Simulation summary

Q: What does r²SCAN give for CaRhPtGe2 (I-4m2)?
A: The interband ε2 (3 eV) is 9.7 and the interband ε2 (5 eV) is 6.2.